[r2SCAN meta-GGA] Pd6CuSb(112) surface in No. 12: work function Φ = 4.93 eV
[r2SCAN meta-GGA] GdMo5O8 in P21/c, (011) surface: work function Φ = 2.95 eV
[r2SCAN meta-GGA] Mn4FeGa(310) surface in No. 12: work function Φ = 4.41 eV
[r2SCAN meta-GGA] MgRu5Ga6(112) surface in No. 71: work function Φ = 4.21 eV
[r2SCAN meta-GGA] PtCu6 in R-3m, (11-20) surface: work function Φ = 4.87 eV
[r2SCAN meta-GGA] Ca2Rh3P3(015) surface in No. 71: work function Φ = 3.95 eV
[r2SCAN meta-GGA] Hf3Ge(310) surface in No. 86: work function Φ = 3.57 eV
[DFT (PBEsol)] LaMgNi2(001) surface in No. 51, no spin: work function Φ = 3.54 eV
[DFT (PBEsol)] SrNi2Ge in P63/mmc, (11-24) surface, no spin: work function Φ = 3.41 eV
[r2SCAN+rVV10] CrB-type NbB in Cmcm, (111) surface: work function Φ = 4.25 eV [experiment: NbB (Cmcm): work function 3.61 eV (298 K)]
[r2SCAN meta-GGA] Zr8Pd3In(106) surface in No. 123: work function Φ = 3.94 eV
[r2SCAN meta-GGA] Rh2AlGe2(01-12) surface in No. 164: work function Φ = 4.77 eV
[r2SCAN meta-GGA] V2Rh5Ge in P4/mmm, (110) surface: work function Φ = 4.26 eV
[DFT (PBEsol)] WMo(113) surface in No. 65: work function Φ = 4.29 eV
[r2SCAN+rVV10] L12 scandium trialuminide(111) surface: work function Φ = 4.42 eV
[DFT (PBEsol)] BaMg4Si3 in P4/mmm, (102) surface: work function Φ = 3.52 eV